First-principles data

Task: estimate the DD-r²SCANH with spin-orbit coupling result for Ba$_2$ThPoO$_6$ (space group R$\bar{3}$, rhombohedral).
Answer: theoretical band gap 3.62 eV

Q: What does r²SCAN+rVV10 with independent particles and HSE06's gap give for Ba2MgMoO6 (space group Fm-3m)?
A: The electronic permittivity by independent particles is 4.86, the Abbe number is 17.2, the spread of the onset of absorption between polarisations is 0.00 eV, the limiting solar efficiency of a film 500 nm thick is 0.5 % and the absorption coefficient at 589 nm is 0.00 per μm.

Task: estimate the r²SCAN+rVV10 result for Li$_2$SnF$_4$ (space group C2/m, monoclinic).
Answer: density 4.05 g/cm³, energy above competing phases 72 meV/atom and cohesive energy 4.27 eV/atom

Task: estimate the DFT-HSE06 result for BaCuScSeS$_2$ (space group Cmcm, orthorhombic).
Answer: theoretical band gap 1.61 eV